DFT (r2SCAN) predicts that Au3Cu4Si in P4/mmm (at 6 GPa) has a change in cell volume of -3.496 %.